DFT results

According to r2SCAN meta-GGA, Ba2FeF6 (space group I4/mmm) ((101)-layered antiferromagnetic order) has an atomic volume of 15.2 Å³ per atom.

According to SevenNet-l3i5 (machine-learned potential), Mn5Fe2Co3 (space group P4/mmm) ((100) in-plane biaxial strain of +2%) has an E_strain of -2.480 meV per atom and an avg. in-plane stress (+ = tension) of -1.558 GPa.